Calculations on the step Mo(OH)* + H* ⟶ H$_{2}$O* + Mo* on the Mo(321) slab with RPBE//rev-vdW-DF2 (remark: this method puts whole depositions too far uphill) yield an energy change of the surface reaction, each species adsorbed on its own of 1.35 eV.

With r2SCAN, we obtain for an In atom (bonded to 5 O at 2.05 to 2.22 Å) in glassy In$_{2}$O$_{3}$ (sample 2, generated by quenching, no defect introduced) (remark: such values missed their lab check, which had only other elements; a learned potential made the glass) an indium-115 quadrupolar coupling C_Q of 343 MHz and an EFG tensor asymmetry of 0.51.

With r²SCAN-D4//ωB97X-D3(BJ), we obtain for the gas-phase dissociative ionization e⁻ + MoO(acac)2 → MoO(acac)⁺ + acac + 2 e⁻ (acac: acetylacetonato) (remark: not checked against measurements) an E$_{th}$ (thermochemical, 0 K) of 10.55 eV.

Calculations on CF$_{3}$CO* → CF$_{2}$CO* + F* on Ru(0001) with rev-vdW-DF2 yield a C-F separation at the saddle point for the dissociating bond of 2.00 Å, an imaginary frequency of the transition state (magnitude, rigid slab) of 294 cm-1, a net Bader charge of the adsorbate at the transition state of -1.05 e and a ZPE correction to the forward barrier of -0.05 eV.

With RPBE on rescaled rev-vdW-DF2 geometries, we obtain for one F atom filling a single Rh vacancy 2.3 Å beneath the Al/Rh-terminated (110) facet of RhAl (relaxed F position: off-site) (remark: the same calculation in rev-vdW-DF2 missed its lab check on pure metals; metastable, as the impurity lies over 1 eV lower away from the site) a formation energy of substitutional F on the Rh site relative to HF(g) − 1/2 H$_{2}$(g) and Rh(s) of 2.89 eV and an impurity segregation energy, E(this site) − E(same site type 4.3 Å deep) of -0.55 eV.

Calculations on an O atom (bonded to 2 Ga and 1 Zn; 3.10 Å from the defect) at an O vacancy holding one H (charge +1; as H on metal; the missing O was bonded to 3 In and 1 Ga; nearest metals Ga at 1.9 Å, In at 2.5 Å, In at 2.5 Å, In at 2.6 Å and Ga at 3.3 Å) in amorphous InGaZnO4 of low density (5.53 g/cm³) with HSE06 on r²SCAN geometries (remark: such values missed their lab check; a learned potential made the glass) yield a ¹⁷O quadrupolar coupling constant C_Q of 5.95 MHz.

Calculations on the process H$_{2}$O$_{2}$ + GeH$_{2}$(GeH$_{3}$)$_{2}$ → H$_{2}$O + GeH$_{2}$(GeH$_{3}$)(OGeH$_{3}$) in the aqueous phase (1 mol dm⁻³ in pure water, undissociated forms, no explicit solvent) with PBE0-D3(BJ)/SMD//B3LYP-D4 (remark: checked against only a few measurements) yield a Δ$_{r}$G(25 °C) of -325.2 kJ/mol.

With PBEsol, we obtain for O at the Cu(111)/TaN(0001) coincidence interface with Ta-terminated WC-type TaN (A = 0.66 nm² per solute, coincidence lattice of 4:3 surface meshes, azimuthal rotation 30°, TaN strained by -0.6% and -0.6%) (remark: the same calculation in r2SCAN missed its lab check; an idealized interface, with no sites tried inside the TaN; the conductor would break within itself first) a change in ideal work of separation per segregant atom, Rice-Wang thermodynamic model, segregant on the TaN fracture surface (negative if embrittling) of -3.01 eV.

With HSE06, we obtain for interstitial O in 4H-SiC (P63mc) (4H polytype, charge +1, spin 1/2, about Cs symmetry, nucleus: C with 4 Si at 1.86 to 1.93 Å, 3.07 Å from the atom with the most spin, mean of 2 alike) a ¹³C Fermi contact term a of 7.15 MHz, an anisotropic ¹³C HFC A$_{aniso}$ (A∥ = A$_{iso}$ + 2A_aniso) of 1.83 MHz, a net spin within the atom's Voronoi cell of 0.015 electrons, a l = 0 projected spin population in the atom's PAW sphere of 0.001 electrons and a spin-up minus spin-down p occupation in the atom's PAW sphere of 0.007 electrons.

With RPBE//r²SCAN+rVV10, we obtain for the removal of one surface atom as H2O(g) on rearranged form of bare β-Ga2O3(010), after adsorbing 20.4 H per nm² (1.37 nm² cell) (remark: not checked against measurements; a rebuilt layer, which a real surface needn't reach; an upper bound) a ΔE$_{rem}$ (minimum over sites found, any ligands supplied by the surface) of 0.28 eV.

Calculations on $\mathrm{Ni_{Zr}}$ in tetragonal zirconium(IV) oxide with HSE06 yield a nearest-neighbour Ni–O distance, charge state -4 of 1.95 Å and a Δr(Ni) from the lattice site, q = -4 of 1.13 Å.

With scalar-relativistic r²SCAN, we obtain for an isolated neutral Na–K atom pair (lowest electronic state found, relative to the separated-atom limit) (remark: not checked against measurements) a two-body interaction energy at 0.4 Å separation of 1006.2 eV, a two-body interaction energy at 0.45 Å separation of 751.1 eV, a two-body interaction energy at 0.5 Å separation of 554.6 eV, a two-body interaction energy at 0.6 Å separation of 313.4 eV, a two-body interaction energy at 0.7 Å separation of 190.4 eV and a two-body interaction energy at 0.8 Å separation of 123.8 eV.

Calculations on TaCl$_{4}$(ads) → TaCl$_{3}$(ads) + Cl(ads) on Si-terminated TaSi$_{2}$(10$\bar{1}$2) with rev-vdW-DF2 (remark: this method puts whole depositions too far uphill; the surface itself rearranges) yield an energy change of the surface reaction, each species adsorbed on its own of -0.72 eV.

With PBE0-D3(BJ), we obtain for gaseous GeMe2F2 a d(Ge-C), centre to ligand of 1.919 Å, a d(Ge-F), centre to ligand of 1.733 Å, a partial charge on the central Ge from IAO population analysis of 1.56 e and a q(Ge) of the central atom from Bader analysis of 2.11 e.

Calculations on a polar Pca2_1 Hf$_{0.5}$Zr$_{0.5}$O$_{2}$(111) slab between the (0001) faces of two ruthenium electrodes shorted together (6 cation planes thick, ordered alloy, hcp Ru strained to fit the film, abrupt single-domain model, polarization counted from cubic fluorite, polarized from bottom to top, with one O vacancy just under cation plane 3 from the bottom (by its place in the cubic fluorite), on a site that is threefold in the bulk, one per 45 Å², neutral cell) with r²SCAN+rVV10 (remark: not checked against measurements) yield an excess Bader electron count due to the defect, summed over the bottom electrode's own atoms of 0.40 and a Bader electron transfer ΔN (defect → top-electrode atoms) of 0.21.

Calculations on Na on W's site in W (Im-3m) with r2SCAN yield a Bader charge on Na of 0.72 e, a Na site moment, m(Na) of 0.0 μB, a V$_{rel}$ of 1.5 Å3 and a shortest sodium-tungsten distance of 2.79 Å.

Calculations on the first intermediate in the aqueous cleavage of the Si-O bond of Si(OH)3-OSiH3 (a cluster model of SiO2) by water (helped by H2SO4) (3 further explicit waters, etchant at 1 mol/L, its parts already together, associative path; at this point: adduct) with B3LYP-D4/C-PCM yield an internuclear distance of the scissile Si–O bond to the leaving group of 1.876 Å.

Calculations on the etch step PF3(g) → F (on 1 Si) + PF2 (on 1 Si) (PF3 breaking its P-F bond) on p(2×2) buckled-dimer reconstruction of clean Si(100) (simulation cell of 1.18 nm²) with r²SCAN+rVV10 (remark: not checked against measurements) yield a reactant adsorption energy (negative if bound) of -0.98 eV, a product energy minus the sum of the isolated reactant energies of -1.79 eV and a reaction energy ΔE at the best site identified (product minus isolated reactants) of -1.99 eV.

Calculations on splitting of surface-bound Rh(CH$_{3}$C(O)CHC(CH$_{2}$)O)(CO)$_{2}$ into surface-bound Rh(CO)$_{2}$ and CH$_{3}$C(O)CHC(CH$_{2}$)O on rhodium(211) with RPBE//rev-vdW-DF2 (remark: an earlier saddle may be higher) yield a reaction barrier measured from the adsorbed reactant of 0.61 eV.

Calculations on the gas-phase reaction Co(iPr-amd)2 + H2 → CoH(iPr-amd) + HiPr-amd (iPr-amd: N,N'-diisopropylacetamidinato) with transition-state theory on r²SCAN-D4//PBE0-D3(BJ) (remark: not checked against measurements; the saddle lies below the separated products; oxidative addition wasn't searched) yield a base-10 logarithm of the per-molecule reaction rate in s⁻¹ at 200 °C and p(co-reactant) = 100 Pa of -4.4, a base-10 logarithm of the per-molecule reaction rate in s⁻¹ at 300 °C and p(co-reactant) = 100 Pa of -2.0 and a base-10 logarithm of the per-molecule reaction rate in s⁻¹ at 400 °C and p(co-reactant) = 100 Pa of -1.2.

Calculations on a $\mathrm{In_{Hf}}$-$\mathrm{V_{O}}$ pair in monoclinic hafnium(IV) oxide (O site with 3 Hf ligands, mean bond length 2.08 Å, net spin moment 1 μB when the charge is 0 and 0 μB when it is -1) with DD-r²SCAN (remark: one charge is never the lowest (negative U); one vibration describes it poorly; the host also self-traps holes; such barriers missed their lab check, and real ones can be far lower) yield a height of the crossing point above the initial-state minimum in the configuration coordinate diagram, hole capture at q = -1 of 1.58 eV and a non-radiative hole-capture barrier by Marcus theory, starting from charge state -1 of 0.85 eV.

With DD-r²SCAN, we obtain for K on Zn's site in wurtzite ZnO (P63mc) (net spin 1 μB at charge 0 and 0 μB at charge -1) (remark: such values missed their lab check) an effective phonon frequency ħΩ for charge state 0 in the 0/-1 configuration coordinate diagram of 22 meV, an energy released on relaxing charge state -1 from the equilibrium geometry of charge state 0 to its own of 1.03 eV, a dimensionless Huang–Rhys coupling constant S for the defect relaxing in charge state -1 from its charge 0 geometry of 32, an effective phonon frequency ħΩ for charge state -1 in the 0/-1 configuration coordinate diagram of 28 meV and a luminescence band width at 0 K for capture of an electron by the defect with charge 0 of 0.45 eV.

Calculations on $\mathrm{Fe_{Al}}$ in L12 scandium trialuminide with RPBE (remark: not checked against measurements) yield a dE_f/dε for uniaxial stress ∥ [100] (ε > 0 in tension, max. over orientations) of 17 meV/%.

With rev-vdW-DF2, we obtain for gaseous Ru(C5H3BrI)(C5H5) (C5H3BrI has SMILES Brc1c[cH-]cc1I) (from the crystal with space group P212121, 4 formula units per primitive cell, hypothetical packing copied from the Fe analogue) a permanent electric dipole moment (μ) of 2.65 D, a lowest vibrational frequency in the harmonic approximation of 19 cm-1 and a mean bond length ⟨d(Ru–C)⟩ of 2.179 Å.

Calculations on Pd$_{2}$Al (Pnma, no. 62) (geometry optimized at the r²SCAN level, axis convention b < a < c) with r²SCAN + Boltzmann transport with a constant relaxation time (remark: this method missed its lab check on Hall coefficients for a constant mean free path; the mean Hall coefficient's sign depends on the scattering that is assumed) yield an ordinary low-field Hall coefficient R$_{H}$ for B ∥ a at 295 K (negative for electrons) of 1.84 ×10⁻¹⁰ m³/C, an ordinary R$_{H}$ at 295 K (H ∥ b, low-field limit, negative if electron-like) of -0.340 ×10⁻¹⁰ m³/C, an ordinary weak-field Hall coefficient at 295 K with the field along the c axis (negative for electron-like carriers) of 1.97 ×10⁻¹⁰ m³/C and an ordinary Hall effect (OHE) coefficient averaged over orientations at 295 K (weak field, negative for electrons) of 1.16 ×10⁻¹⁰ m³/C.

Calculations on polar orthorhombic Hf$_{0.5}$Zr$_{0.5}$O$_{2}$ (space group Pca2₁) (epitaxial constraint: polar phase (001), biaxial strain -2%, orientation of lowest energy for this phase, 1 SQS, Hf$_{16}$Zr$_{16}$O$_{64}$) with LDA (remark: not checked against measurements) yield a shortest axis of the pseudocubic unit cell of 4.897 Å, a b$_{pc}$ (a$_{pc}$ ≤ b$_{pc}$ ≤ c$_{pc}$) of 5.094 Å and a largest of the three pseudocubic cell lengths of 5.215 Å.

With r²SCAN on r²SCAN+rVV10 geometries, we obtain for the reaction Ta-O + HF → Ta-F + H-O of one molecule with one Ta-O bond in amorphous Ta2O5 (at one 2.06 Å bond picked for a low transition state, with the attacked Ta bonded to 5 O, and the leaving O to 2 Ta at an angle of 139° to the bond) (remark: barely checked against measurements; a learned potential made the glass; probably about 0.2 eV too low, to judge by coupled cluster on molecules; the search is unsure in glasses with a metal; the attacked bond doesn't fully break) a saddle-point energy (isolated molecule + pristine glass taken as zero) of -0.20 eV.

With PBEsol, we obtain for Sn interstitial migration in cuprite (red copper oxide) (path: the lowest for long-range travel, charge +2) (remark: not checked against measurements) an E$_{mig}$ of 0.33 eV.

With transition-state theory on HSE06-D3(BJ)//r²SCAN+rVV10, we obtain for the reaction MoF6 → MoF5* + F* at a full inhibitor layer of ethanol (bound by EtOH + OH* → C2H5O* + H2O; 3.4 per nm²), less one molecule per cell, on a-SiO$_{2}$ (4.1 OH/nm²) (surface cell area 1.45 nm², p = 10 Pa) (remark: not checked against measurements; a product has no bond to the surface, and might desorb; one patch of a glass that a learned potential made; the product can fall back, so it assumes a further step that takes 1 s; the slab has a lower form; with estimated vibrations) a log10 of the net turnover frequency in s⁻¹ at 250 °C, neglecting competing reactions of -7.9, a log10 of the net turnover frequency in s⁻¹ at 400 °C, neglecting competing reactions of -7.7 and a log10 of the net turnover frequency in s⁻¹ at 550 °C, neglecting competing reactions of -8.8.

With HSE06 on r²SCAN+rVV10 geometries, we obtain for polar o-ZrO$_{2}$ with 3.12% of the cations replaced by C (fully relaxed, one Zr$_{31}$CO$_{64}$ SQS, uniform switching through the tetragonal P4_2/nmc structure) a calculated bandgap energy (at the transition state) of 4.92 eV.

With PBEsol, we obtain for the band of the free N-H stretch of hydrogen-bonded NH2 bonded to Hf and Si (one mode per cell) at the reacting site after the step N-HfCl3* + NH3 → N-HfCl2(NH2)* + HCl (earlier: HfCl4 binds at N-H and loses Cl as HCl) on β-Si3N4(0001) with 6.0 NH2 and 6.0 NH per nm² (1.5 nm² cell) (remark: the product may have lower forms) a mean bond length ⟨r⟩ of the stretching bonds of 1.031 Å.

With r2SCAN, we obtain for a Ga atom (bonded to 4 O; 2.31 Å from the defect) at an O vacancy holding one H (charge +1; as H on metal; the missing O was bonded to 2 Ga and 1 Zn; nearest metals Ga at 1.8 Å, Zn at 2.1 Å, Ga at 2.3 Å, Zn at 2.9 Å and In at 3.2 Å) in amorphous In-Ga-Zn-O (In:Ga:Zn = 2:1:2) (remark: not checked against measurements; a learned potential made the glass; without the cell's charged background, about 0.2 eV higher per unit of positive charge; with the core hole its sign may differ) a Ga 1s XPS binding energy shift (initial-state approximation) referenced to the mean of all Ga sites in the defect-free film of 0.07 eV and a ΔE$_{B}$(Ga 1s, initial state) with respect to the same site in the defect-free cell of 0.12 eV.